{"compound": "KRbMg₃GeP₄", "space_group": "P2", "system": "under uniaxial strain of -2.4% in the [001] direction", "method": "PET-MAD-S 1.6+D3(BJ) (machine-learned potential)", "remark": "without LO-TO splitting", "highest Γ-point phonon frequency [cm-1]": 389}
{"compound": "Ti₆Ga₂O", "space_group": "P3̄m1", "method": "HISS", "remark": "without LO-TO splitting", "highest Γ-point phonon frequency [cm-1]": 498}
{"compound": "EuLa2O4I", "space_group": "P4/mmm", "method": "HSE06", "remark": "without LO-TO splitting", "highest Γ-point phonon frequency [cm-1]": 539}
{"compound": "Ti₆N", "space_group": "P3̄1m", "system": "(0001) in-plane biaxial strain of +1.5%, no out-of-plane cell relaxation", "method": "PET-OMat-S (machine-learned potential)", "remark": "without LO-TO splitting", "highest Γ-point phonon frequency [cm-1]": 526}
{"compound": "La₅YAu₄Ga₂", "space_group": "I4mm", "method": "r2SCAN", "remark": "without LO-TO splitting", "highest Γ-point phonon frequency [cm-1]": 156}
{"compound": "CdSnSiO₅", "space_group": "C2/c", "system": "pressure: 8 GPa", "method": "PBEsol", "remark": "without LO-TO splitting", "highest Γ-point phonon frequency [cm-1]": 967}
{"compound": "NaGaSTe", "space_group": "Cc", "system": "using the AgGaSTe cell parameters", "method": "HSE06", "remark": "without LO-TO splitting", "highest Γ-point phonon frequency [cm-1]": 365}
{"compound": "ScZrNi2", "space_group": "P4/mmm", "method": "PBEsol", "remark": "without LO-TO splitting", "highest Γ-point phonon frequency [cm-1]": 264}
{"compound": "NiLi", "space_group": "Pm-3m", "method": "HSE06", "remark": "without LO-TO splitting", "highest Γ-point phonon frequency [cm-1]": 422}
{"compound": "SrPbCu₂O₂S₂", "space_group": "P3m1", "method": "rVV10", "remark": "without LO-TO splitting", "highest Γ-point phonon frequency [cm-1]": 471}
{"compound": "GaAlB₂P₄", "space_group": "Amm2", "system": "ε_biax = -3% in the (001) plane", "method": "PBEsol+D3(BJ)", "remark": "without LO-TO splitting", "highest Γ-point phonon frequency [cm-1]": 705}
{"compound": "LiReO₄ (lithium perrhenate)", "space_group": "I4̄", "method": "MACE-MPA-0 (machine-learned potential)", "remark": "doubtful; without LO-TO splitting", "highest Γ-point phonon frequency [cm-1]": 989}